Calculated properties

With r2SCAN, we obtain for the complex formed by a substitutional boron dopant and hydrogen in an interstitial position in c-elemental silicon (charge 0, C3v symmetry, local vibrational mode: the 2nd highest of 3, 2-fold degenerate) an isotope shift of the harmonic wavenumber (¹⁰B in place of ¹¹B at the defect's B) of 25.2 cm-1.
With r2SCAN, we obtain for the complex formed by a vacancy on the oxygen sublattice and hydrogen in an interstitial position in o-hafnium(IV) oxide in Pca2<sub>1</sub> (charge +1, at a 3-fold site of O, C1 symmetry, local vibrational mode: the highest of 3) (remark: the H fills the vacancy) an isotope shift of the harmonic wavenumber (D in place of the defect's H) of -369.4 cm-1 and a harmonic H/D wavenumber ratio (D in place of the defect's H) of 1.392.
With r2SCAN, we obtain for As on Si's site next to interstitial H in 4H-SiC in P63mc (4H polytype, charge 0, Cs symmetry, local vibrational mode: the highest of 3) an isotope shift of the harmonic wavenumber (D in place of the defect's H) of -400.4 cm-1 and a harmonic H/D wavenumber ratio (D in place of the defect's H) of 1.366.
Calculations on the complex formed by a boron atom occupying a silicon lattice site and a carbon atom occupying a silicon lattice site in α-quartz silicon(IV) oxide in P3<sub>2</sub>21 (charge 0, C1 symmetry, local vibrational mode: the 6th highest of 6, in a phonon gap) with r2SCAN (remark: its lab check passed, but had no case like this) yield an isotope shift of the harmonic wavenumber (¹⁰B in place of ¹¹B at the defect's B) of 7.0 cm-1.